Simulation summary

crystal  symmetry  method  result
orthorhombic AgCl4NaZn  Imma  r2SCAN shifted to the HSE06 gap  static refractive index n(0) 1.77; clamped-ion dielectric permittivity ε(∞) 3.14; n(589 nm) 1.80; optical anisotropy Δn in the long-wavelength limit 0.021; birefringence (λ = 589 nm) 0.026; Abbe's number 36
monoclinic CdCu2GeSeTe3  Cm  r2SCAN+rVV10 shifted to the HSE06 gap  static refractive index n(0) 3.45; clamped-ion dielectric permittivity ε(∞) 11.9; n(589 nm) 3.07; optical anisotropy Δn in the long-wavelength limit 0.236; birefringence (λ = 589 nm) 0.055; direct absorption edge (α = 1 μm⁻¹) 0.78 eV
monoclinic F6NbRa  C2/m  r2SCAN shifted to the HSE06 gap  static refractive index n(0) 1.57; clamped-ion dielectric permittivity ε(∞) 2.47; n(589 nm) 1.58; optical anisotropy Δn in the long-wavelength limit 0.031; birefringence (λ = 589 nm) 0.031; direct absorption edge (α = 1 μm⁻¹) 6.51 eV
orthorhombic BSe  Fmm2  r2SCAN+rVV10 shifted to the HSE06 gap  static refractive index n(0) 2.53; clamped-ion dielectric permittivity ε(∞) 6.40; n(589 nm) 2.63; optical anisotropy Δn in the long-wavelength limit 0.412; birefringence (λ = 589 nm) 0.457; Abbe's number 21